Calculations on the (110) surface of CuIn3 (P21/m) (3.5 Å film) with r²SCAN yield a density of states within about 0.2 eV of the Fermi level of 0.418 states/eV per atom.
Calculations on a neutral Ga vacancy (7-fold site) in Ni3Ga7 (Im-3m) (simulation box of 40 atoms) with r²SCAN yield a density of states within about 0.4 eV of the Fermi level of 0.296 states/eV per atom.
With LDA, we obtain for the (001) surface of AgCuAu2Sn2 (Immm) (13.5 Å film) a work function of 4.77 eV.
With GGA-PBEsol, we obtain for SrMg5P4 (P-3m1) a formation energy of -0.81 eV/atom.
With MS0, we obtain for Rh3In (I4/mmm) a density of states within about 0.2 eV of the Fermi level of 0.703 states/eV per atom and a mean Fermi velocity of 2.388 10⁵ m/s.
With rVV10, we obtain for Sn3ZnO4 (Amm2) (remark: without LO-TO splitting) a highest zone-center phonon of 495 cm-1.
With GGA-PBEsol, we obtain for Sr substituting for Ba in Ba4Sb3 (I-43d) (1 in every 16 substituted) a density of states within about 0.4 eV of the Fermi level of 0.893 states/eV per atom.
Calculations on a 2D sheet of CaBi2S4 (R-3m) (number of layers: 2) with HSE06+D3 yield a calculated band gap of 2.06 eV.
Calculations on Re substituting for Nb in WNbS4 (P-6m2) (1 in every 4 substituted) with r²SCAN yield a density of states within about 0.4 eV of the Fermi level of 0.147 states/eV per atom.
Calculations on a (001) film of ZrAgAl (about 11 Å thick (on the ordered crystal's own axes)) with HISS+SOC yield a density of states within about 0.2 eV of the Fermi level of 0.403 states/eV per atom.
With LAK, we obtain for the (0 1 0) surface of Ag2HgSiS3Te (Cm) (11.9 Å slab) (remark: doubtful: it includes the strain energy of another functional's geometry) a surface energy of 0.26 J/m2.
With rigid-ion Morse (force field), we obtain for SrCa2Mg3O6 (C2/m) a shear modulus (Hill average) of 62.73 GPa, a Young's modulus (Hill average) of 160.2 GPa, a highest zone-centre vibration of the computed cell of 614.1 cm⁻¹, an energy of mixing from SrCa5O6 and SrMg5O6 in the C2/m structure of 46.66 meV/atom, a Poisson's ratio (Hill average) of 0.277 and a longitudinal speed of sound in a polycrystal of 7.307 km/s.
With HSE12s, we obtain for the (0 0 1) surface of BaNCOI (Pnma) (17.7 Å slab) an ionization potential of 6.42 eV.
Calculations on Zr2PdZn2 (P4/mbm) with MACE-MPA-0 (machine-learned potential) (remark: doubtful: it relaxed to a cell whose proportions differ from the given one's by over 8%) yield a volume of 18.2 Å³/atom.
With WC, we obtain for Ba3ScO (Pm-3m) a density of states within about 0.4 eV of the Fermi level of 1.596 states/eV per atom.
With r²SCAN, we obtain for Al4NAs3 (C2) a density of states within about 0.4 eV of the Fermi level of 0.115 states/eV per atom.
Calculations on BaAg2SiSTe3 (P1) with GGA-PBEsol yield a bulk modulus of 29 GPa.
With GGA-PBEsol, we obtain for La2Nb25C27 (Immm) (dopants on nearby sites) a density of states within about 0.4 eV of the Fermi level of 0.361 states/eV per atom.
With r²SCAN, we obtain for the (10-10) surface of β-triberyllium dinitride (9.8 Å slab) a surface energy of 1.86 J/m2.
With r²SCAN, we obtain for the (101) surface of Ti2WSi2 (P4/mbm) (10.6 Å film) a density of states within about 0.2 eV of the Fermi level of 0.493 states/eV per atom.
With GGA-PBEsol, we obtain for a neutral Sn vacancy in AgSn2 (I4/mmm) (Ag-rich limit, 27-atom supercell) a formation energy of 0.66 eV.
With r²SCAN, we obtain for a neutral Ge vacancy in La3CrAl3Ge2 (P31m) (simulation box of 27 atoms) a density of states within about 0.4 eV of the Fermi level of 0.452 states/eV per atom, a spin polarisation near the Fermi level of -6.39 %, a net spin moment of the cell of 10.15 μB and a largest spin moment on one atom of 3.547 μB.
With EAM (force field), we obtain for Co4PdPt5Ni2 (P1) a bulk modulus of 218 GPa.
Calculations on Zr2PdPtIn4 (P4/mmm) with GGA-PBEsol yield a density of states within about 0.4 eV of the Fermi level of 0.457 states/eV per atom and an energy of mixing from ZrPdIn2 and ZrPtIn2 in the P4/mmm structure of -5.954 meV/atom.
With rVV10, we obtain for PtPdS4 (C2/m) a volume of 18.7 Å³/atom.
Calculations on Ag substituting for Ir in Y2IrPd3Ga4 (P-4m2) (1 in every 4 substituted) with HSE yield a density of states within about 0.4 eV of the Fermi level of 0.440 states/eV per atom.
With r2SCAN+D3(BJ), we obtain for AlNi3Te4Br4 (P1) (remark: doubtful: a missing or small moment may come from starting with too little spin, or none) a density of states within about 0.4 eV of the Fermi level of 0.647 states/eV per atom.
Calculations on CaH4SeO6 (C2/c) with HSE yield a calculated widest gap near the Fermi level of 6.420 eV and a calculated gap between filled and empty levels of 6.420 eV.
With HSE, we obtain for a neutral Al-on-Sb antisite (site 2 of 2) in Al5As3Sb2 (R3m) (40-atom cell) (remark: doubtful) a calculated widest gap near the Fermi level of 0.375 eV.
With r²SCAN, we obtain for MgZrRh (P4/nmm) a formation energy of -0.56 eV/atom.
With HSE12s, we obtain for the (0 0 1) surface of orthorhombic BaCu2Se2 (10.6 Å slab) (remark: doubtful: it includes the strain energy of another functional's geometry) a surface energy of 0.67 J/m2.
With PBEsol+DMFT, we obtain for the (0 0 1) surface of TiCoGa2 (Cmcm) (6.2 Å slab) a largest lasting moment of a d shell in the paramagnet of 0.242 μB, a largest instantaneous moment of a d shell of 1.644 μB and a mass enhancement of the quasiparticles of 1.295.